Simulation summary

According to PBEsol+DMFT at 600 K with a fixed double counting, NiAs-type NbS (P63/mmc) has a magnetic-ion contribution to the states at the poorer edge of the DMFT gap (0 if there is no gap or a wide band sets it) of 0.00 %.
At the r2SCAN level, Zn2SnSe4 (I-4) shows a ΔHf of -0.65 eV/atom.
According to r2SCAN, SiC4H8Br4 (P2_1/m, #11) has a magnetic moment of 0.00 Bohr magnetons per atom.
According to r2SCAN, langasite-type Sr3Ga3NbSi2O14 has a ΔHf of -2.89 eV/atom.
At the r2SCAN level, the (010) surface of Cu4SnS4 (Pnma) shows a surface energy per unit area of 0.34 J/m^2.
At the r2SCAN+rVV10 level, Cs4InI5 (130) (P4, #75) shows a surface energy per unit area of 0.21 J/m^2.
At the r2SCAN level, VPt4 (111) (Cmmm, #65) shows a work function Φ of 4.74 eV.
According to HSE06, LiSi2N3 (Cmc2_1, #36) has a calculated lowest direct bandgap of 6.98 eV.